1. CH₃CO* dissociation into CH₃* and CO* on O-precovered Rh(111) (11.9 O/nm²), slab cell with a surface area of 1.01 nm²: RPBE//rev-vdW-DF2 intrinsic activation energy of the surface step, from the adsorbed reactant 1.37 eV, transition-state energy relative to the separately adsorbed products 1.78 eV, change in apparent activation energy relative to the clean surface, both measured from the gas phase 0.97 eV
2. CHC(O)CCHCO* → CHC(O)CCHC* + O* on Ir(100): RPBE//rev-vdW-DF2 intrinsic activation energy of the surface step, from the adsorbed reactant 1.30 eV
3. the reaction Ru(Me-amd)(CO)* → Ru(CO)* + Me-amd* on Al/Ru-terminated RuAl(110), Me-amd: N,N'-dimethylacetamidinate: RPBE//rev-vdW-DF2 intrinsic activation energy of the surface step, from the adsorbed reactant 0.62 eV
4. *MoCl₅ → *MoCl₄ + *Cl on CO*-precovered Mo(321), 7.2 CO* nm⁻², slab cell with a surface area of 1.11 nm²: rev-vdW-DF2 (remark: this method missed its lab check on clean surfaces' barriers; the layer rearranges into a higher form than its reference, and a lower one may exist; it may split as it lands) intrinsic activation energy of the surface step, from the adsorbed reactant 0.17 eV
5. reaction HfCp2N* → HfCp2* + N* on Hf/N-terminated HfN(100): RPBE//rev-vdW-DF2 (remark: an adsorbate's ring lies on the surface, and has nearly left its metal; the barrier may be far too high, as the path may not begin at the reactant's lowest pose) intrinsic activation energy of the surface step, from the adsorbed reactant 2.54 eV
6. the reaction Ru(acac)2(CO)2* → Ru(CH3C(O)CHC(CH2)O)(acac)(CO)2* + H* on Ru(10-15) precovered with 5.9 Si per nm², 1.69 nm² cell, acac: acetylacetonate: RPBE//rev-vdW-DF2 (remark: the reactant is unbound in this method, so this means little) intrinsic activation energy of the surface step, from the adsorbed reactant 0.70 eV
7. reaction Al(C2H5)3* → Al(C2H5)2* + C2H5* on Al/Ni-terminated NiAl(110) precovered with 2.4 dmap per nm², 1.64 nm² cell, dmap: 1-dimethylamino-2-propoxide: optB88-vdW//rev-vdW-DF2 (remark: the same calculation in rev-vdW-DF2 missed its lab check on clean surfaces' barriers; it may split as it lands; the layer has a lower arrangement that the search missed; the saddle has no imaginary mode on a rigid slab) intrinsic activation energy of the surface step, from the adsorbed reactant 0.71 eV
8. loss of one H atom from adsorbed CH₃CH(CH₃)NC(CH)NCH(CH₃)CH₃ to the Co/Si-terminated CoSi₂(110) surface, leaving CH₃CH(CH₃)NC(C)NCH(CH₃)CH₃* and H*: r²SCAN+rVV10//rev-vdW-DF2 (remark: the same calculation in rev-vdW-DF2 missed its lab check) intrinsic activation energy of the surface step, from the adsorbed reactant 0.43 eV
9. reaction MoO₂Cl₂* → MoO₂Cl* + Cl* on Si-terminated tetragonal MoSi₂(112) precovered with 4.0 N(CH₃)₂ per nm², slab cell with a surface area of 1.24 nm²: RPBE//rev-vdW-DF2 (remark: the surface itself rearranges; it may split as it lands; the saddle has no imaginary mode on a rigid slab) intrinsic activation energy of the surface step, from the adsorbed reactant 0.18 eV
10. reaction Al(Me-amd)(C2H5)* → Al(C2H5)* + Me-amd* on Al/Cu-terminated θ-CuAl2(101), Me-amd: N,N'-dimethylacetamidinate: RPBE//rev-vdW-DF2 (remark: DFT didn't follow the whole path) intrinsic activation energy of the surface step, from the adsorbed reactant 0.71 eV